DFT results

compound  space group  system  theory  remark  result
ruthenium  P6₃/mmc  unsupported (0001) film with a thickness of 2.99 nm, made, 14 atomic layers thick, top surface covered by an ordered fluorine overlayer at 7.9 atoms nm⁻²  RPBE on rescaled r²SCAN geometries  not checked against measurements  energy of adsorption per fluorine atom from 1/2 F₂, negative when bound, neglecting zero-point vibrations -2.69 eV
wurtzite beryllium oxide  -  oxygen vacancy adjacent to a substitutional lithium impurity at the beryllium site, charge -1, atom: Be with 3 O at 1.66 to 1.69 Å, 1.6 Å from the defect  r²SCAN ΔSCF  such values missed their lab check, which had only other elements  Be 1s binding energy shift with respect to the pristine bulk -1.37 eV
α-alumina  R3̄c  substitutional calcium impurity at the aluminum site adjacent to a substitutional carbon impurity at the oxygen site, charge 0, spin 1/2, about C1 symmetry, nucleus: O with 3 Al at 1.82 to 2.07 Å, 2.38 Å from the atom with the most spin  PBEsol on HSE06 geometries  this charge is never the stable one  a_iso(¹⁷O) -70.9 MHz; uniaxial hyperfine constant b of the oxygen-17 nucleus (A∥ = a + 2b) -21.0 MHz; ¹⁷O quadrupolar coupling constant C_Q 2.30 MHz; Voronoi spin population of the atom 0.133 electrons
a-InGaZnO (In:Ga:Zn = 2:1:2)  -  O atom (bonded to 3 In and 1 Zn; to 2 In and 1 Zn without the defect; 3.62 Å from the defect) at interstitial H (charge -1; as a hydroxyl; nearest metals In at 2.6 Å, In at 2.7 Å, Ga at 2.7 Å, In at 2.8 Å and In at 3.0 Å)  DFT-r2SCAN  such values missed their lab check; a learned potential made the glass; it may ionize in a larger cell; metals trap two of the electrons, and in HSE06 such forms are almost never as stable as charge +1; includes a lasting rearrangement of the glass  nuclear quadrupole coupling constant C_Q of ¹⁷O -2.60 MHz; asymmetry parameter η of the electric field gradient tensor 0.43
adsorbed CH₂OH on Mo(110) with preadsorbed Cl at 8.9 atoms/nm²  -  slab area 1.12 × 10⁻¹⁴ cm² per cell  RPBE//rev-vdW-DF2  the same calculation in rev-vdW-DF2 missed its lab check on clean surfaces; the layer rearranges into a higher form than its reference, and a lower one may exist  formation energy E_f with respect to gaseous CH₄, H₂O and H₂ 3.42 eV; change in adsorption energy relative to the clean surface (positive = weaker binding) 2.09 eV
α-PdCl2(110)  -  reaction PdBr2* → Pd vacancy + PdBr2(g) at a top Pd atom (originally bonded to 4 Cl), 1.55 nm² cell  r²SCAN+rVV10  not checked against measurements; another spin state is close in energy  desorption energy of the volatile etch product 5.24 eV
monoclinic hafnium oxide  P2₁/c  substitutional titanium impurity at the hafnium site adjacent to a substitutional fluorine impurity at the oxygen site, charge 0, spin 1/2, on the O site with 3 Hf at a mean 2.08 Å, about C1 symmetry, nucleus: Ti with 6 O at 2.00 to 2.32 Å and 1 F at 2.21 Å, part of the defect and with the most spin  DD-PBE0 on HSE06 geometries  not checked against measurements; the sign means little, as η is near 1  C_Q(⁴⁷Ti) -48.7 MHz
MoF₆ on hydroxylated wurtzite ZnO (101̄0) with 3.0 on-top OH, 3.0 bridging OH and 3.0 co-adsorbed H₂O molecules per nm²  -  coverage 0.75 per nm², reacted: MoOF6 (with O from the surface, on Zn)  rev-vdW-DF2//r²SCAN+rVV10  not checked against measurements; other products may be lower  reaction energy for chemisorption from the gas, with reaction at the surface (negative = exothermic) -1.77 eV
O vacancy in the vicinity of the a-SiO₂/a-Al₂O₃ interface  -  0.5 Å into the amorphous Al2O3 from interface 2, total charge +1, reaction: H in the O vacancy → the vacancy + H on a nearby anion  HISS  one path at one site in one model; not checked against measurements  activation barrier in the forward direction 2.58 eV; barrier height for the reverse reaction 1.44 eV; total-energy change from initial to final state 1.15 eV
SiO₂ (amorphous, OH coverage 4.1 nm⁻²)  -  reaction O-H* + SiI4 → O-SiI3* + HI (first ligand exchange), simulation box cross-sectional area: 1.45 nm2  transition-state theory on rev-vdW-DF2//r²SCAN+rVV10  r2SCAN+rVV10 missed its lab check on barriers; one patch of a glass that a learned potential made  log10 of the barrier-crossing rate in s⁻¹ per vacant site from the gas phase at 100 °C and 1 Torr -6.5; log10 of the barrier-crossing rate in s⁻¹ per vacant site from the gas phase at 200 °C and 1 Torr -5.3; log10 of the barrier-crossing rate in s⁻¹ per vacant site from the gas phase at 300 °C and 1 Torr -4.5; log10 of the barrier-crossing rate in s⁻¹ per vacant site from the gas phase at 400 °C and 1 Torr -3.9; log10 of the first-order rate constant in s⁻¹ for barrier crossing from the adsorbed state at 100 °C -3.6; log10 of the first-order rate constant in s⁻¹ for barrier crossing from the adsorbed state at 200 °C -0.3
a-InGaZnO (In:Ga:Zn = 1:1:4)  -  O atom (neighbours Zn at 1.92 Å (which has 4 O), In at 2.10 Å (4 O), In at 2.14 Å (5 O), Zn at 2.27 Å (5 O)), quenched sample no. 5, free of defects, convolved with a 1 eV broadening function, energies calibrated on the observed peak of ZnO  r²SCAN with a full core hole  such values missed their lab check; a learned potential made the glass  O K-edge absorption threshold (taken at a cross-section of 0.25 Mb) 531.88 eV; spectral centroid E_c of the oxygen K-edge absorption in the range 528 to 548 eV 538.40 eV; X-ray absorption peak energy E_p (O K edge, 1st of 4 peaks) 533.1 eV; energy of the 2nd of 4 maxima in the oxygen K-edge X-ray absorption spectrum 535.6 eV; hν at O K-edge XAS peak 3 of 4 541.0 eV; oxygen K-edge absorption peak energy (4th of 4 peaks) 545.7 eV
O vacancy in the vicinity of the a-Al₂O₃/a-ZrO₂ interface  -  site in the amorphous Al₂O₃ film, 5.2 Å off interface 1, CN = 3 (Al), electron chemical potential at the a-ZrO₂ VBM, with respect to O₂ molecules  HISS  one site in one model; a nearby site is lower; a lower state of another sort isn't counted; a lower structure may be missing; not checked against measurements  ΔE_f, charge state +2 0.76 eV
bixbyite In2O3  Ia-3  Ga on In's site next to N on O's site, in its lowest form at each charge  DFT-HSE06  not checked against measurements  Ω_rel at q = 0 -5.7 Å3
Cl on O's site in amorphous InGaZnO4 of low density (5.53 g/cm³)  -  at an O site originally bonded to Zn at 2.07 Å, In at 2.09 Å, In at 2.15 Å, Zn at 2.17 Å  DD-PBE0  a learned potential made the glass; not checked against measurements; one site in one model; includes a lasting rearrangement of the glass  Fermi level, counted upwards from the conduction band minimum, at which the ion takes two electrons and parts into a neutral O vacancy and a distant ion (charge +1) -0.09 eV
ZrO₂(1̄11) (monoclinic), fluorinated, 18.0 F per nm²  -  etch step *ZrF4 + *O + HF(g) + HF(g) → *ZrF4-F + *O-H + HF(g) (HF splitting its H-F bond over ZrF4 and O, with a second HF as the proton's relay), before the step the site Zr has bonds of 1.97, 1.99 and 2.24 (to O) and 2.02, 2.07, 2.16 and 2.36 Å (to F), 1.33 nm² slab cell  RPBE//r²SCAN+rVV10  not checked against measurements; a better way to the gas may need less; the surface is metastable, as it has a lower form  overall E_a (max. rise from any state to a later one, incl. desorption) 1.49 eV
monoclinic gallium oxide  -  oxygen vacancy adjacent to a substitutional lithium impurity at the gallium site, charge +2, spin 1, on the Ga site with 4 O at a mean 1.84 Å and the O site with 3 Ga at a mean 1.91 Å, about Cs symmetry, nucleus: Li with 3 O at 1.76 to 1.84 Å, part of the defect, 1.84 Å from the atom with the most spin  DFT-HSE06  -  local p-channel spin population (PAW-sphere projection) -0.002 electrons
Ag on Ru's site in amorphous Ru72B28  -  mean over sites  RPBE on r²SCAN geometries  not checked against measurements; a learned potential made the glass; only 2 sites gave a value; sites were chosen for an easy hop of the host's atom  vacancy exchange barrier with a neighboring Ru vacancy 0.40 eV
clean Rh(111) single-crystal surface  -  ordered monolayer of the phosphonic acid C4H11O3P (R-PO(OH)2 → RPO3H* + ½ H2, R = butyl), coverage 4.02 molecules nm⁻², 1 per surface cell  optB88-vdW on rev-vdW-DF2 geometries  not checked against measurements  average reaction energy per adsorbate (uncoated surface and gas as reference, negative = favourable) -2.00 eV
cubic diamond (carbon)  -  beryllium at a substitutional site adjacent to aluminum at a substitutional site, charge +1, spin 1, about C3v symmetry, nucleus: C with 4 C at 1.53 to 1.55 Å, 2.42 Å from the atom with the most spin, mean of 3 alike  r²SCAN on HSE06 geometries  in a test radical the isotropic part was over 25% off the all-electron value  carbon-13 contact hyperfine coupling 7.15 MHz; dipolar part of the ¹³C hyperfine interaction, (A∥ − A_iso)/2 2.02 MHz
amorphous GaZnO_x (Ga/Zn = 1/2)  -  O atom (bonded to 4 Zn; 2.94 Å from the defect) at an O vacancy holding one H (charge +1; as H on metal; the missing O was bonded to 1 Ga and 3 Zn; nearest metals Zn at 1.7 Å, Zn at 2.3 Å, Zn at 2.5 Å, Zn at 2.6 Å and Ga at 3.3 Å)  HSE06 on r²SCAN geometries  such values missed their lab check; a learned potential made the glass; includes a lasting rearrangement of the glass; the sign means little, as η is near 1  nuclear quadrupole coupling constant C_Q of ¹⁷O 1.55 MHz
the aqueous equilibrium [Co(C2H3N3)2(H2O)4]²⁺ ⇌ [Co(C2H2N3)(C2H3N3)(H2O)4]⁺ + H⁺  -  ligand, in any protonation state: 1,2,4-triazole  LC-ωPBE-D3(BJ)/SMD//B3LYP-D4 with no outer waters and a literature proton hydration energy  the same calculation in ωB97M-V/SMD missed its lab check; the method's mean absolute error on like measurements is 4.1 log units  pK_a at 25 °C 8.4
layered hexagonal (held flat) Al0.67Sc0.33N with Y on 16.7% of the cation sites  -  clamped to the wurtzite phase's (0001) plane at 0% biaxial strain, one quasi-random Al24Sc16Y8N48 cell  r²SCAN+rVV10  -  mean Al charge state from Bader partitioning, positive for electron loss 2.50 e; mean Sc charge state from Bader partitioning, positive for electron loss 1.86 e; mean Y charge state from Bader partitioning, positive for electron loss 1.94 e; mean N charge state from Bader partitioning, positive for electron loss -2.19 e
germanium  Fd3̄m  (100) cleavage, interlayer spacing 1.42 Å at the cleavage plane, 8.03 Å × 8.03 Å reconstruction cell  r²SCAN+rVV10 on r²SCAN geometries  not checked against measurements  relaxed work of separation W_sep for the lowest-energy structure found with r2SCAN (both surfaces combined) 2.39 J m⁻²
rutile SnO2  P42/mnm  Bi on Sn's site, charge 0, spin 1/2, about D2h symmetry  r²SCAN on HSE06 geometries  -  total spin population on the Bi atoms 0.20 electrons; total spin population on the O atoms 0.74 electrons; total spin population on the Sn atoms 0.06 electrons
C on Si's site with added H near the interface of nitrided SiO2 on 4H-SiC(11-20)  -  d = 2.3 Å into 4H-SiC from interface 1  HISS  one site in one model; the passivant doesn't stay bonded at the defect; not checked against measurements  reaction energy ΔE for passivation with H₂ molecules as the atom reservoir (ΔE < 0 if exothermic, E_F at midgap in 4H-SiC) -0.28 eV
CuCl(110)  -  reaction Cu* + Cl* + CH4(g) → Cu(CH3)* + HCl(g) at a top Cu atom (originally bonded to 3 Cl), 1.60 nm² cell  HSE06-D3(BJ)//r²SCAN+rVV10  not checked against measurements; the whole slab distorted, so it may not be the real surface  ligand uptake energy (negative = exothermic) 1.86 eV
Ir₃₅Ta₆₅ in the amorphous state  -  melt-quench model, fixed atomic positions  LDA + Kubo-Greenwood on PBEsol geometries  the same calculation in r2SCAN missed its lab check on glasses; not fully relaxed; a learned potential made the glass  residual dc resistivity 145 μΩ-cm
isolated slab with 5 metal-atom layers built from bulk P21/c Hf₀.₅Zr₀.₅O₂ in the (111) orientation  -  layered Hf/Zr ordering, 3 adsorbed HCl per face, 49 Å² surface cell  LDA on r²SCAN+rVV10 geometries  not checked against measurements  surface energy per unit area (mean of both faces, relative to the crystal and free HCl at 0 K) -0.17 J m⁻²; total energy referenced to the bulk monoclinic (P21/c) crystal and isolated HCl molecules at T = 0 K -53.6 meV per cation
interstitial O in the HfO₂/Ge(001) interface region  -  1.1 Å into the Ge from interface 1, the upper (001) face of Ge against HfO2, bonded to 2 Ge at charge +2, bonded to 1 Ge + 1 Hf at charge -2, Fermi level at the VBM of Ge, against O2 molecules  HISS  one site in one model; includes a wider rearrangement of the stack; its rebonding leaves an atom further out short of a bond; not converged with the cell's size; its depth differs with its charge; not checked against measurements  ΔE_f, charge state -1 -0.62 eV; ΔE_f, charge state -2 0.05 eV
amorphous GaZnO_x (Ga/Zn = 5/1)  -  O atom (of a hydroxyl; neighbours Ga at 1.86 Å (which has 4 O), Ga at 1.90 Å (5 O); H at 0.983 Å; 0.98 Å from the defect) at interstitial H (charge +1; as a hydroxyl; nearest metals Ga at 2.4 Å, Ga at 2.6 Å, Ga at 2.6 Å, Ga at 2.8 Å and Ga at 3.4 Å), 1 eV smearing, energy calibration from the experimental ZnO peak position  LAK with a full core hole on r²SCAN geometries  not checked against measurements; a learned potential made the glass; includes a lasting rearrangement of the glass  peak photoabsorption cross section in the single-peaked O K-edge spectrum 1.53 Mb
product complex of the gas-phase protolysis Rh(EtCp)(CO)2 + CH3OH → Rh(CH3O)(CO)2 + EtCpH  -  singlet; EtCpH: 1-ethylcyclopentadiene  ωB97X-D3(BJ)  -  ΔS(298 K, 1 bar) relative to separated reactants -160.9 J/(mol K); Hirshfeld partial charge summed over the first reactant's atoms 0.28 e
a-InGaZnO (In:Ga:Zn = 3:2:1)  -  Ga atom (bonded to 4 O at 1.81 to 1.88 Å) (the lower in coupling of 2 such), defect-free, melt-quenched sample 4  r²SCAN with semicore states  such values missed their lab check; a learned potential made the glass  gallium-71 quadrupolar coupling C_Q -11.7 MHz